Computed values

trigonal Ni₂CoSi₆ (P3̄m1, No. 164), Au_Co center, sublattice concentration 1/4; DFT-PBE; N(E) within ~0.4 eV of EF 0.272 states/eV per atom
orthorhombic Bi₃Co (Pnma, No. 62); DFT-PBEsol; N(E) within ~0.4 eV of EF 0.645 states/eV per atom
tetragonal Ru₂HfSrSi₂ (P4mm, No. 99); revPBE; N(E) within ~0.4 eV of EF 0.654 states/eV per atom
orthorhombic Ti₃TaSi₄ (Pmmm, No. 47); AM05; N(E) within ~0.4 eV of EF 0.599 states/eV per atom
monoclinic CGe₄Si₇ (Cm, No. 8), neutral Geᵢ center, simulation box of 36 atoms; DFT (r2SCAN); N(E) within ~0.4 eV of EF 0.061 states/eV per atom
hexagonal GeSiCSn (P6₃mc, No. 186), neutral Sn_Si center, simulation box of 32 atoms; DFT (r2SCAN); N(E) within ~0.4 eV of EF 0.068 states/eV per atom
PtInAl (I-4m2), neutral Pt-on-In antisite, under +3.6% of biaxial strain in the (001) plane, 24-atom cell; DFT-PBEsol; N(E) within ~0.4 eV of EF 0.398 states/eV per atom
hexagonal Al₅Co₂ (P6₃/mmc, No. 194), neutral V_Co center (12-fold site), simulation box of 28 atoms; DFT-PBEsol; N(E) within ~0.4 eV of EF 0.307 states/eV per atom
hexagonal PbTaSe₂ (P6̄m2, No. 187); DFT-PBE (remark: doubtful); N(E) within ~0.4 eV of EF 0.392 states/eV per atom
CaNi4PbSi2 (P-6m2), neutral Si-on-Pb antisite, 32-atom cell; DFT-PBEsol; N(E) within ~0.4 eV of EF 0.596 states/eV per atom
monoclinic SnTaS₂Se₂ (Pm, No. 6), Sb_Se center (next to 2 Sn and 1 Ta), sublattice concentration 1/8; rev-vdW-DF2; N(E) within ~0.4 eV of EF 0.278 states/eV per atom
monoclinic Ga₃Zr (C2/m, No. 12), neutral Hᵢ center, simulation box of 32 atoms; DFT (LDA); N(E) within ~0.4 eV of EF 0.244 states/eV per atom
AuCoAs2 (P-3m1); rSCAN; N(E) within ~0.4 eV of EF 0.629 states/eV per atom
Ni3Al5 (C2/m), Ga substituting for Al (next to 7 Al and 5 Ni), 1 in 20; DFT-PBE; N(E) within ~0.4 eV of EF 0.410 states/eV per atom
Hf3ZrN4 (Pm-3m); DFT (LDA); N(E) within ~0.4 eV of EF 0.295 states/eV per atom
HfZrNi2Al2 (P-62m); DFT-PBEsol; N(E) within ~0.4 eV of EF 0.539 states/eV per atom